Computed values

Crystal & System & Theory & Remark & Solution energy (taking up bixbyite Gd2O3 and giving off rutile TiO2) [eV per Gd] \\
\hline
a free-standing (101) film of 6 cation layers cut from anatase (I41/amd) TiO2 & 2×1 cell, bare, doped with 2 Gd for Ti and 1 O vacancy per 39 Å² cell, dopants in the second cation layer & one-shot HSE06 on r2SCAN+rVV10 orbitals and geometries & not checked against measurements & 0.834 \\